DFT results

[r²SCAN+rVV10] Cu2GaAlTe4 (space group I-42m), Mn substituting for Cu, 1 in 8 (remark: doubtful: the moment doesn't fit the electron count, so bands are partly filled on this k-mesh): total spin moment per cell = 4.75 μ_B, largest single-site spin moment (m_max) = 4.389 μ_B
[DFT (LDA)] Hf3S10V2 (space group C2/m) (remark: doubtful: it includes the strain energy of another functional's geometry): formation energy per atom = -1.45 eV/atom
[DFT-PBEsol] BaMnRhP2 (space group I-4m2), neutral P vacancy, 25-atom cell, from the pure elements: formation enthalpy = 3.57 eV
[N12-SX] (110) Ge2Se2SnTe surface (space group Cmc2_1), t_film = 11.4 Å: calculated smallest valence-to-conduction band gap at the same k-point = 1.618 eV